Calculated properties

Crystal	Case	Method	Remark	Principal ¹¹⁵In hyperfine coupling constant of smallest magnitude [MHz]	Indium-115 hyperfine tensor eigenvalue with the second-largest absolute value [MHz]	Largest-magnitude principal value of the ¹¹⁵In hyperfine tensor [MHz]
bixbyite In$_2$O$_3$	O–O defect pair (O$_{i}$–O$_{i}$), charge +1, spin 1/2, about C1 symmetry, nucleus: In with 6 O at 2.09 to 2.23 Å, 2.2 Å from the atom with the most spin	HSE06 hybrid DFT	the isotropic part lacks core polarization	-30.1	-31.3	-33.7